DFT results

CsInCl4 in P42/nmc, at 8 GPa
functional: hybrid DFT (HSE06)
calculated min. direct gap: 4.923 eV

SnSi$_3$C$_4$ in Amm2, #38, uniaxial ε_[100] = +1.6%, ε$_⊥$ = 0
functional: DFT (PBEsol)
lowest zone-center optical phonon frequency (negative if imaginary): 153.1 cm^-1